Simulation summary

| Formula | Symmetry | Case | Method | Energy of substitution [eV] |
|---|---|---|---|---|
| cubic Ni3AuO | Pm-3m | substitutional Ga on the Au site, on 1 of 7 sublattice sites | r²SCAN | -0.91 |